DFT results

Zn2Rh3Y3Mg (Amm2)
functional: DFT (r2SCAN)
cell parameter a: 3.911 Å
cell length b: 12.45 Å
c-axis length: 7.150 Å
crystal density: 6.968 g/cm³
mean distance to the closest neighbouring atom: 2.721 Å

Zn2Ni9Fe (P4/mmm), (001) biaxial strain, ε = -2%
functional: DFT (PBEsol)
cell parameter a: 3.437 Å
c-axis length: 10.76 Å
crystal density: 9.335 g/cm³
mean distance to the closest neighbouring atom: 2.430 Å
d_min(Ni–first shell): 2.430 Å
maximum distance from Ni to its first-shell neighbors: 2.518 Å